Simulation summary

At the DFT (r2SCAN) level, N occupying the oxygen site in a-Ga₂O₃ (O site, originally CN = 3 with r(O–Ga) = 1.79, 1.86, 1.98 Å, EC − EF = 0, w.r.t. ½N₂ and ½O₂) (remark: a learned potential made the glass; not checked against measurements, and a related check on crystals missed; one site in one model) shows a formation energy (charge +1) of 6.74 eV and a formation energy (charge -1) of 3.70 eV.
According to harmonic transition-state theory on rev-vdW-DF2, the formation of SiI₂N(C(CH₃)(NCH(CH₃)₂))(CH(CH₃)₂) and atomic iodine from SiI₃N(C(CH₃)(NCH(CH₃)₂))(CH(CH₃)₂) on Ni-terminated δ-Ni₂Si(100) (all species adsorbed, axes b < a < c) (remark: this method missed its lab check on barriers; further bonds break past the saddle) has a log10 of the backward rate constant in s⁻¹ (300 °C, per site at unit coverages) of -6.7 and a log10 of the reaction probability per collision from the gas (300 °C) of 0.0.